{"compound": "Ca3Zr2TiO9", "space_group": "P21/c", "method": "DFT-r2SCAN", "density ρ [g/cm^3]": 4.45, "formation energy ΔE_cp relative to the most competing phases [meV/atom]": 13, "energy of cohesion [eV per atom]": 6.72}
{"compound": "NaRbBr2", "space_group": "Fd-3m", "method": "r2SCAN+rVV10", "density ρ [g/cm^3]": 3.44, "formation energy ΔE_cp relative to the most competing phases [meV/atom]": 30, "energy of cohesion [eV per atom]": 3.09}